First-principles data

Pca2₁ Hf0.75Zr0.25O2 with 6.25% Mg on cation sites, compensated by vacancies on 3.12% of O sites, stress-free, one quasi-random Hf23Zr7Mg2O62 cell, single domain, axis 1 the long one and 3 along the polarization as counted from fluorite | DFT (LDA) (remark: not checked against measurements) | second-order elastic constant C44 77 GPa | second-order elastic constant C55 84 GPa | second-order elastic constant C66 110 GPa
β-Si3N4(0001) with surface densities of 6.0 nm⁻² for NH2 and 6.0 nm⁻² for NH, band of the N-C stretch of CH3 bonded to N (mixed with the C-C stretch of CH3 bonded to C; the 3rd highest in wavenumber of 3 such; 2 modes per cell) at the reacting site after the step N-H* + Hf(NEtMe)4 → N-Hf(NEtMe)3* + HNEtMe, 1.5 nm² cell | DFT-PBEsol (remark: not checked against measurements; the product may have lower forms; rough, from few k-points) | infrared band strength per cell, summed over the two in-plane axes 260 km/mol
Mo3Al [Pm-3n], Mg at the Mo position | PBEsol on r²SCAN geometries (remark: not checked against measurements) | Mg impurity formation energy, referenced to bulk Mg and bulk Mo 1.90 eV
bare cubic zinc-blende ZnS(110), etch step (*Cl)(*SH)2ZnCl → the surface without it + ZnCl2(g) (ZnCl2 leaving; once the site has reacted with 2 HCl), 1.22 nm² cell | r²SCAN+rVV10 | ZPE(separated products) − ZPE(reactants) -0.03 eV
SiH3SiH2SiH2 adsorbed on Ni-terminated δ-Ni2Si(100) (axes b < a < c) precovered with 13.4 Si per nm², 1.05 nm² cell | r²SCAN+rVV10//rev-vdW-DF2 (remark: the same calculation in rev-vdW-DF2 missed its lab check on clean surfaces; the surface itself rearranges) | formation energy referenced to gas-phase SiH4 and H2 -1.33 eV
TiB2 [P6/mmm], Ca on Ti's site, rich limits set by the pure elements or spontaneous vacancies, ignoring other compounds | RPBE on r²SCAN geometries (remark: not checked against measurements; may not be converged with the cell's size) | dissolution energy of Ca from bulk Ca (Ti-rich) 4.07 eV | dissolution energy of Ca from bulk Ca (B-rich) 0.96 eV
amorphous phase of Si4O5N2, reaction Si-N + HCl → Si-Cl + H-N of one molecule with one Si-N bond, at one 1.75 Å bond picked for a low transition state, with the attacked Si bonded to 2 O and 2 N, and the leaving N to 3 Si at angles of 115° and 129° to the bond | r²SCAN+rVV10 (remark: this method missed its lab check on reaction energies; a learned potential made the glass; the attacked bond doesn't fully break) | net reaction energy E_rxn (reference: molecule in vacuum and empty glass matrix, negative values favorable) -0.24 eV
gaseous Fe(OAc)3, name: tris(acetato)iron | binary-encounter-Bethe (BEB) theory on Hartree-Fock orbitals with an ωB97M-V threshold (remark: not checked against measurements) | total ionisation cross section σ_ion for 100 eV electrons 22.3 Å² | total ionisation cross section σ_ion for 200 eV electrons 19.2 Å² | total ionisation cross section σ_ion for 500 eV electrons 12.1 Å² | total ionisation cross section σ_ion for 1000 eV electrons 7.54 Å²